formula & space group & case & functional & result \\
\hline
GeSi4C4Sn & R3m & +1.6% biaxial strain in the (0001) plane & DFT (PBE) & volume 13.7 Å³/atom \\
ordered Mg0.375Zn0.625O & P3m1 & P3m1 atomic arrangement with 12% mixed pairs & rigid-ion Morse (force field) & energy relative to the P3m1 order with 25% unlike pairs 0.129 meV/atom \\
ordered TiSn0.5Si0.5O4 & Pmmm & at a pressure of 16 GPa & r2SCAN meta-GGA & lattice constant a 2.907 Å; lattice constant b 6.298 Å; lattice constant c 6.358 Å; density 5.285 g/cm³; mean distance to the nearest neighbour 1.861 Å; shortest distance from O to its first shell of neighbours 1.816 Å \\
Zn3Ca2O5 & R3m & - & DFT-LDA & hole mass (harmonic mean over directions) 0.957 m_e \\